1. Zr2AuAl (P4/mmm): r2SCAN nearest-neighbour Zr–Al distance 2.98 Å, nearest-neighbour Zr–Au distance 2.99 Å
2. PaRuRh2H (P4/mmm): r2SCAN nearest-neighbour Rh–H distance 2.01 Å, nearest-neighbour Ru–H distance 2.07 Å, nearest-neighbour Pa–Ru distance 2.84 Å
3. CaIrGa4 (Cmcm): r2SCAN nearest-neighbour Ir–Ga distance 2.46 Å, NN Ga–Ga separation 2.68 Å, nearest-neighbour Ca–Ga distance 2.96 Å
4. Ti12Al3Sb (Pmmm): r2SCAN NN Ti–Ti separation 2.54 Å, nearest-neighbour Ti–Al distance 2.84 Å, nearest-neighbour Ti–Sb distance 2.91 Å
5. Sc2MgN (Cmcm): r2SCAN nearest-neighbour Sc–N distance 2.20 Å, NN Mg–Mg separation 2.82 Å
6. MgPt5Ge (P4/mmm): r2SCAN nearest-neighbour Pt–Ge distance 2.52 Å, nearest-neighbour Mg–Pt distance 2.78 Å
7. Na3USn2Te6 (C2/m): r2SCAN+rVV10 nearest-neighbour U–Te distance 3.01 Å, nearest-neighbour Sn–Te distance 3.14 Å, nearest-neighbour Na–Te distance 3.20 Å
8. Ca2PdIn (R3m): r2SCAN+rVV10 nearest-neighbour Pd–In distance 2.78 Å, nearest-neighbour Ca–Pd distance 3.13 Å, NN Ca–Ca separation 3.23 Å
9. C16H12ClNO3 (P-1): r2SCAN+rVV10 nearest-neighbour H–O distance 0.98 Å, nearest-neighbour H–N distance 1.03 Å, nearest-neighbour C–H distance 1.08 Å, nearest-neighbour C–O distance 1.22 Å, NN C–C separation 1.38 Å, nearest-neighbour C–Cl distance 1.73 Å
10. Ca3Cu6Ga2 (Im-3m): r2SCAN nearest-neighbour Cu–Ga distance 2.51 Å, nearest-neighbour Ca–Cu distance 2.94 Å
11. RbAsBrF3 (P-1): r2SCAN nearest-neighbour As–F distance 1.76 Å, nearest-neighbour Rb–F distance 2.90 Å, nearest-neighbour As–Br distance 3.00 Å
12. C2H6OSe (P-1): r2SCAN+rVV10 nearest-neighbour C–H distance 1.09 Å, nearest-neighbour O–Se distance 1.68 Å
13. Cs2RbK2ReO6 (C2/m): r2SCAN nearest-neighbour Re–O distance 1.90 Å, nearest-neighbour K–O distance 2.73 Å, nearest-neighbour Rb–O distance 2.75 Å, nearest-neighbour Cs–O distance 2.84 Å
14. Cs3TlNp2Se6 (C2/m): r2SCAN+rVV10 nearest-neighbour Np–Se distance 2.68 Å, nearest-neighbour Tl–Se distance 3.20 Å, nearest-neighbour Cs–Se distance 3.46 Å
15. C22H16O2 (Pc): r2SCAN+rVV10 nearest-neighbour C–H distance 1.08 Å, nearest-neighbour C–O distance 1.22 Å, NN C–C separation 1.35 Å
16. Cs3CePu2S6 (C2/m): r2SCAN+rVV10 nearest-neighbour Pu–S distance 2.83 Å, nearest-neighbour Ce–S distance 2.87 Å, nearest-neighbour Cs–S distance 3.48 Å
17. Y3RhPt2InGe2 (Amm2): r2SCAN nearest-neighbour Rh–Ge distance 2.60 Å, nearest-neighbour Pt–Ge distance 2.78 Å, nearest-neighbour Rh–In distance 2.79 Å, nearest-neighbour Y–Rh distance 2.82 Å, nearest-neighbour Y–Pt distance 2.88 Å
18. Cs3PmHo2S6 (C2/m): r2SCAN+rVV10 nearest-neighbour Ho–S distance 2.75 Å, nearest-neighbour Pm–S distance 2.83 Å, nearest-neighbour Cs–S distance 3.43 Å
19. GdNi2Si2 (I4/mmm): r2SCAN nearest-neighbour Ni–Si distance 2.29 Å, nearest-neighbour Gd–Si distance 3.06 Å
20. Na6Cu9(PO4)8 (P-1): r2SCAN nearest-neighbour P–O distance 1.53 Å, nearest-neighbour Cu–O distance 1.89 Å, nearest-neighbour Na–O distance 2.22 Å
21. Pd8BiTe2 (C2/m): r2SCAN nearest-neighbour Pd–Te distance 2.60 Å, nearest-neighbour Pd–Bi distance 2.81 Å
22. Hf4CoP (P4/mcc): r2SCAN nearest-neighbour Hf–Co distance 2.67 Å, NN P–P separation 2.68 Å
23. Y5SbS4 (Immm): r2SCAN nearest-neighbour Y–S distance 2.75 Å, nearest-neighbour Y–Sb distance 2.86 Å
24. Ca3Fe6Sn2O16 (Pm): r2SCAN+U nearest-neighbour Fe–O distance 1.91 Å, nearest-neighbour Sn–O distance 2.00 Å, nearest-neighbour Ca–O distance 2.36 Å
25. Ru(CO)6(BF4)2 (I4/m): r2SCAN+rVV10 nearest-neighbour C–O distance 1.12 Å, nearest-neighbour B–F distance 1.40 Å, nearest-neighbour Ru–C distance 2.00 Å
26. K3PbRh3O8 (R-3m): r2SCAN nearest-neighbour Rh–O distance 2.07 Å, nearest-neighbour Pb–O distance 2.23 Å, nearest-neighbour K–O distance 2.70 Å
27. CeSb2 (Cmce): r2SCAN+rVV10 NN Sb–Sb separation 2.84 Å, nearest-neighbour Ce–Sb distance 3.17 Å
28. YRhIrSi2 (I-4m2): r2SCAN nearest-neighbour Ir–Si distance 2.39 Å, nearest-neighbour Rh–Si distance 2.39 Å, nearest-neighbour Y–Si distance 3.11 Å
29. C4H2Cl2N2S (P21/c): r2SCAN+rVV10 nearest-neighbour C–H distance 1.08 Å, nearest-neighbour C–N distance 1.27 Å, NN C–C separation 1.35 Å, nearest-neighbour N–S distance 1.64 Å, nearest-neighbour C–Cl distance 1.74 Å
30. Rb4Pa3PuS12 (Im-3m): r2SCAN+rVV10 nearest-neighbour Pu–S distance 2.60 Å, nearest-neighbour Pa–S distance 2.61 Å, nearest-neighbour Rb–S distance 3.69 Å
31. Sc2MgAu (P4/mmm): r2SCAN nearest-neighbour Sc–Au distance 2.94 Å, nearest-neighbour Sc–Mg distance 3.08 Å
32. Co2Sn3Te3 (R-3): r2SCAN nearest-neighbour Co–Sn distance 2.51 Å, nearest-neighbour Co–Te distance 2.53 Å